{"formula": "Ag4SnSb", "sg": "P4/mmm", "case": "+0.5% biaxial strain in the (110) plane", "xc": "PET-MAD-S 1.6 (machine-learned potential)", "remark": "without LO-TO splitting", "highest zone-center phonon [cm-1]": 145}
{"formula": "SrCaGe", "sg": "F-43m", "xc": "PBEsol", "lowest optical phonon at the zone centre (negative if imaginary) [cm⁻¹]": 134.6}
{"formula": "Sn5S3Se2", "sg": "R-3m", "case": "fixed Pb5S3Se2 cell", "xc": "PET-MAD-S 1.6 (machine-learned potential)", "remark": "without LO-TO splitting", "highest zone-center phonon [cm-1]": 206}
{"formula": "NbMnRuIr", "sg": "F-43m", "case": "biaxially strained by +1% in the (111) plane", "xc": "r2SCAN", "density of states within about 0.2 eV of the Fermi level [states/eV per atom]": 0.179, "mean Fermi velocity [10⁵ m/s]": 4.972, "spin polarisation near the Fermi level [%]": 0.38, "largest spin moment on one atom [μB]": 4.061, "energy relative to the unstrained cell [meV/atom]": 4.162, "mean in-plane stress, positive in tension [GPa]": 4.353}
{"formula": "BaSr5Mg2Ag4", "sg": "I4/mmm", "xc": "PBEsol", "lowest optical phonon at the zone centre (negative if imaginary) [cm⁻¹]": 40.58}
{"formula": "monoclinic wolframite scandium niobate", "xc": "PBEsol", "bulk modulus [GPa]": 174}
{"formula": "W2SnSe5Te", "sg": "Cm", "xc": "r2SCAN+rVV10", "formation energy [eV/atom]": -0.29}
{"formula": "BaCa2LaIr", "sg": "P4/mmm", "xc": "HSE06", "remark": "doubtful: it includes the strain energy of another functional's geometry", "formation energy [eV/atom]": -0.30}